{"compound": "glassy S0.58As0.32Ge0.1", "method": "r2SCAN+rVV10", "remark": "a learned potential made the glass", "vibrational specific heat (harmonic, T = 100 K) [kJ/(kg K)]": 0.272, "vibrational specific heat (harmonic, T = 150 K) [kJ/(kg K)]": 0.353, "vibrational specific heat (harmonic, T = 200 K) [kJ/(kg K)]": 0.402, "vibrational specific heat (harmonic, T = 250 K) [kJ/(kg K)]": 0.431, "vibrational specific heat (harmonic, T = 300 K) [kJ/(kg K)]": 0.450, "vibrational specific heat (harmonic, T = 400 K) [kJ/(kg K)]": 0.471}